DFT results

crystal & symmetry & method & volume [Å³ per atom] \\
\hline
RaYInO$_4$ & Pca2$_1$ & HSE06 & 16.4 \\